First-principles data

InGa<sub>3</sub>NAs<sub>3</sub> in Pm, #6 | WC (remark: doubtful: it includes the strain energy of another functional's geometry) | enthalpy of formation: -0.15 eV per atom
LiAgPbF6 in P312 | SevenNet-0 (machine-learned potential) | enthalpy of formation: -1.91 eV per atom
LiBC<sub>4</sub>As<sub>4</sub> in P-43m, #215 | AK13 (remark: doubtful) | CBM effective mass: 1.77 m₀
Rh<sub>7</sub>Pt in Fm-3m, #225 | GFN1-xTB (tight binding) | softest optical mode frequency at q = 0 (negative if unstable): 103.9 1/cm
ordered In<sub>0.4</sub>Al<sub>0.6</sub>P<sub>0.6</sub>As<sub>0.4</sub> in R3m, #160, lattice parameters set to In<sub>2</sub>Ga<sub>3</sub>P<sub>3</sub>As<sub>2</sub> values | HISS | calculated band gap: 1.77 eV
ZnWO<sub>4</sub> in P2/c, #13 | HSE06 | enthalpy of formation: -1.96 eV per atom; vs expt.: formation enthalpy = -293 kcal/mol (298 K)
ordered Hf<sub>0.5</sub>Zr<sub>0.5</sub>SeTe in P3m1, #156 | LDA (VWN) | calculated band gap: 0.00 eV
Ti<sub>2</sub>MoC in C2/m, #12 | MACE-MPA-0 (machine-learned potential) | softest optical mode frequency at q = 0 (negative if unstable): 116.5 1/cm
Ag<sub>2</sub>HgSiTe<sub>2</sub>Se<sub>2</sub> in Pc, #7 | TASK | calculated band gap: 0.99 eV
Sc<sub>2</sub>RuPd in P4/mmm, #123 | HSE06 | volume: 17.0 Å^3/atom
Hf<sub>3</sub>NbN<sub>4</sub> in P-6m2, #187 | HSE06 | enthalpy of formation: -1.59 eV per atom
Ir<sub>2</sub>RhAl<sub>3</sub> in Cmmm, #65, +1% isotropic strain within the (001) plane | HSE06 | softest optical mode frequency at q = 0 (negative if unstable): 112.5 1/cm
ScAsO4 in I41/a | PBEsol | elastic constant C<sub>44</sub>: 58.68 GPa | maximum zone-centre vibrational frequency of the computational cell: 783.0 1/cm | Poisson's ratio (Hill): 0.307 | longitudinal sound speed in the polycrystalline material: 7.458 km s⁻¹ | isotropic aggregate V<sub>S</sub>: 3.936 km s⁻¹ | Debye temperature from elastic constants: 603.5 K
Sr<sub>2</sub>PtZn in R3m, #160 | r2SCAN (remark: without LO-TO splitting) | top zone-centre optical mode: 187 1/cm
ordered ZrS<sub>0.5</sub>SeTe<sub>0.5</sub> in Cm, #8, [010] axis strained by -1.5%, remaining dimensions unchanged | r2SCAN+D3(BJ)-ATM | N(E) within ~0.2 eV of E<sub>F</sub>: 0.078 states/eV per atom | E<sub>strained</sub> − E<sub>unstrained</sub>: 2.116 meV atom⁻¹ | applied uniaxial stress (σ > 0 for tension): -1.578 GPa
MgAgGaSe<sub>2</sub>S in P1, #1 | HSE06 | calculated band gap: 1.60 eV